Calculations on S-site As (site 1 of 3) in hexagonal Ga<sub>2</sub>S<sub>3</sub> (1 of 18 replaced) with DFT-PBEsol (remark: doubtful) yield a net spin moment of the cell of 0.364 μB and a largest spin moment on one atom of 0.083 μB.

With DFT-HSE06, we obtain for Na<sub>3</sub>Fr<sub>2</sub>Br<sub>5</sub>(0 1 0) surface (C2/m) (film 4.7 angstroms in thickness) a computed smallest direct gap of 4.919 eV.